Calculated properties

| Formula | Symmetry | System | Theory | Result |
|---|---|---|---|---|
| K2HSCl | P21/m | - | DFT-r2SCAN | static dielectric constant ε_0 5.4 |
| Al4CdY | Immm | - | DFT-PBEsol | volume 19.4 Å^3/atom |
| NaRhSe2 | R-3m | - | DFT (LDA) | calculated E_gap 0.47 eV |
| Al5P2As2Bi | R3m | -1.5% biaxial strain in the (0001) plane, other dimensions held | HSEsol | near-Fermi-level density of states (DOS, window half-width ≈ 0.2 eV) 0.050 states/eV per atom; energy difference ΔE with respect to the unstrained lattice 6.155 meV/atom; avg. in-plane stress (+ = tension) -2.850 GPa |